## NbWMo2Si8 (space group P4/mmm), neutral Nb vacancy, 48-atom cell
DFT (PBEsol) results
average DOS within approximately ±0.4 eV of the Fermi level: 0.244 states/eV per atom

## ordered Al0.25In0.5Ga0.25Te0.25Se0.25S0.5 (space group Pm, monoclinic)
DFT (PBEsol) results
remark: doubtful: the cell and its end members may not have kept one structure
mixing enthalpy with respect to Pm In3GaTeSeS2 and Pm Al3GaTeSeS2: 11.84 meV atom⁻¹

## ZnIn2GeN4 (space group I-42m), (100) surface, 7.1 Å film
hybrid DFT (HSE06) results
calculated band gap Eg: 0.24 eV

## YMn4Si2 (space group Cmmm, orthorhombic), (110) surface, 14.7 Å thick layer
DFT (PBEsol) results
work function: 5.02 eV